Simulation summary

r²SCAN+D3(BJ) gives an atomically thin sheet of Cd$_2$PCl (P3m1) (number of layers: 1) (remark: doubtful) an electron affinity of 4.25 eV.
HSE06 predicts that the (11$\bar{2}$0) face of In$_2$Ga$_3$As$_4$Sb (R3m) (film thickness 8.4 Å) has a calculated band gap of 1.62 eV.
SevenNet-l3i5 (machine-learned potential) gives YAl$_3$N$_4$ (Cmmm) a volume of 10.0 Å³ per atom.
PBE predicts that the (100) face of LaAuAl$_3$ (I4mm) (film thickness 8.7 Å) (remark: doubtful: it includes the strain energy of another functional's geometry) has a surface energy of 1.20 J/m².
SevenNet-0 (machine-learned potential) predicts that the (10$\bar{1}$0) face of AuAg (R$\bar{3}$m) (film thickness 5.9 Å) has a surface energy of 0.82 J/m².
HSE06@PBE predicts that a neutral boron-on-aluminum antisite (site 1 of 2) in GaAl$_2$BN$_4$ (Aem2) (cell size N$_{atoms}$ = 32) has a calculated widest gap near the Fermi level of 4.269 eV and a calculated gap between filled and empty levels of 4.269 eV.
PET-OMAD-S (machine-learned potential) gives the (100) face of ZrTiGe$_2$Si$_2$ (C2) (film thickness 8.8 Å) a surface energy of 1.60 J/m².
PBE predicts that a neutral H vacancy in a sheet of LiOH (24-atom cell) (remark: doubtful) has an electron affinity of 4.49 eV.
HSE03 predicts that an atomically thin sheet of CdI2-type PtO$_2$ (number of layers: 1) has an ionization potential of 8.17 eV.
PBEsol gives the (110) face of zincblende InSb (film thickness 11.6 Å) an ionization potential of 4.55 eV. When the (110) surface of InSb (F-43m) is measured, the ionisation energy is 4.77 eV (single crystal, (110) face, 300 K, p-type, 5e14 cm-3, photoelectric emission).
PBE0@PBE gives an atomically thin sheet of BiSbSeTe$_2$ (C2/m) (number of layers: 1) a calculated smallest direct gap of 2.045 eV.
r²SCAN predicts that MgZnSiO$_4$ (Imma) has a volume of 9.5 Å³ per atom.